CuCdScS3 [Cm, monoclinic], lattice parameters set to CuCdGaS3 values / r²SCAN / lowest optical phonon frequency at Γ (imaginary shown as negative): 35.19 cm^-1
Au2AgIn [I-4m2] / SevenNet-0 (machine-learned potential) / lowest optical phonon frequency at Γ (imaginary shown as negative): 47.96 cm^-1
Ga6P2As3Sb [P-4m2, tetragonal], under biaxial strain of +3% in the (001) plane / r²SCAN / lowest optical phonon frequency at Γ (imaginary shown as negative): 52.73 cm^-1
MgNi2Al [P4/mmm, tetragonal], uniaxial strain ε = +1.5% along [110] / GGA-PBEsol / lowest optical phonon frequency at Γ (imaginary shown as negative): 168.2 cm^-1
SrMgGa3 [I-4m2] / SevenNet-0 (machine-learned potential) / lowest optical phonon frequency at Γ (imaginary shown as negative): 54.99 cm^-1
TaAsS [P21/c, monoclinic] / SevenNet-0 (machine-learned potential) (remark: doubtful: it relaxed to a cell whose proportions differ from the given one's by over 8%) / lowest optical phonon frequency at Γ (imaginary shown as negative): 23.84 cm^-1
MgScCu4 [F-43m, cubic], uniaxial strain ε = +2% along [111] / r²SCAN / lowest optical phonon frequency at Γ (imaginary shown as negative): 116.6 cm^-1
HgSe [Pnma, orthorhombic], under biaxial strain of -2.25% in the (100) plane / DFT-LDA / lowest optical phonon frequency at Γ (imaginary shown as negative): 17.40 cm^-1
Ga4NAs3 [Pmm2, orthorhombic], lattice parameters set to Ga4NP3 values / PET-MAD-S 1.6 (machine-learned potential) / lowest optical phonon frequency at Γ (imaginary shown as negative): 68.47 cm^-1
Cs4Cu4Te3Se [Cm], -3% uniaxial strain along [100] / r²SCAN / lowest optical phonon frequency at Γ (imaginary shown as negative): 15.35 cm^-1 / average ε_∞: 4.234 / isotropically averaged refractive index n(λ → ∞): 2.058
BCl3 [P63/m, hexagonal], P = 4 GPa / r2SCAN+D3(BJ) / lowest optical phonon frequency at Γ (imaginary shown as negative): 75.30 cm^-1
BaCaZn2Ge2 [P-3m1, trigonal] / MACE-MPA-0 (machine-learned potential) / lowest optical phonon frequency at Γ (imaginary shown as negative): 50.99 cm^-1